When R-3 ZnGeO3(0001) on P42/nmc HfO2(001) is calculated with r²SCAN+rVV10 with HSE06 band edges, the valence band offset ΔEv (positive if lower in HfO2) is 1.27 eV and the conduction band offset ΔEc (positive if lower in HfO2) is -0.569 eV. When the Ba2NF(10-14)/BaSnO3(110) heterojunction, fit 2 is calculated with r²SCAN+rVV10 with HSE06 band edges, the valence band offset ΔEv (positive if lower in BaSnO3) is 2.33 eV and the conduction band offset ΔEc (positive if lower in BaSnO3) is 1.58 eV. We ran r²SCAN+rVV10 with HSE06 band edges on the TiO2(112) [I41/amd]/Sr2TiO4(001) heterojunction and found that its valence band offset ΔEv (positive if lower in Sr2TiO4) is -2.08 eV and its conduction band offset ΔEc (positive if lower in Sr2TiO4) is -2.02 eV. When the Ar(100)/B6O(01-12) heterojunction is calculated with r²SCAN+rVV10 with HSE06 band edges, the valence band offset ΔEv (positive if lower in B6O) is -4.64 eV and the conduction band offset ΔEc (positive if lower in B6O) is 2.97 eV. When the cubic PbTiO3(110)/Gd2O3(110) heterojunction is calculated with r²SCAN+rVV10 with HSE06 band edges (remark: 4f levels left out), the valence band offset ΔEv (positive if lower in Gd2O3) is 1.46 eV and the conduction band offset ΔEc (positive if lower in Gd2O3) is -1.23 eV. When R-3c LaAlO3(10-14) on Pnma YScO3(100) is calculated with r²SCAN+rVV10 with HSE06 band edges, the valence band offset ΔEv (positive if lower in YScO3) is -0.0704 eV and the conduction band offset ΔEc (positive if lower in YScO3) is -1.13 eV. We ran r²SCAN+rVV10 with HSE06 band edges on the LuPO4(110)/Ba3V2O8(0001) heterojunction and found that its valence band offset ΔEv (positive if lower in Ba3V2O8) is -0.368 eV and its conduction band offset ΔEc (positive if lower in Ba3V2O8) is 2.58 eV. When F-43m BeSe(110) on Fm-3m GeTe(110) is calculated with r²SCAN+rVV10 with HSE06 band edges, the valence band offset ΔEv (positive if lower in GeTe) is -1.88 eV and the conduction band offset ΔEc (positive if lower in GeTe) is 1.18 eV. When the La2O2Te(103)/RbH(110) heterojunction is calculated with r²SCAN+rVV10 with HSE06 band edges, the valence band offset ΔEv (positive if lower in RbH) is 1.45 eV and the conduction band offset ΔEc (positive if lower in RbH) is 0.166 eV. When the ZnTiO3(10-14)/Cs2PtCl6(110) heterojunction is calculated with r²SCAN+rVV10 with HSE06 band edges, the valence band offset ΔEv (positive if lower in Cs2PtCl6) is -0.231 eV and the conduction band offset ΔEc (positive if lower in Cs2PtCl6) is 1.38 eV. We ran r²SCAN+rVV10 with HSE06 band edges on the KAuO2(011)/ZnTe(110) heterojunction, fit 2 and found that its valence band offset ΔEv (positive if lower in ZnTe) is -1.42 eV and its conduction band offset ΔEc (positive if lower in ZnTe) is -0.554 eV. When Fm-3m SnF3(100) on P4/nmm BiOF(001) is calculated with r²SCAN+rVV10 with HSE06 band edges, the valence band offset ΔEv (positive if lower in BiOF) is 0.456 eV and the conduction band offset ΔEc (positive if lower in BiOF) is 0.224 eV.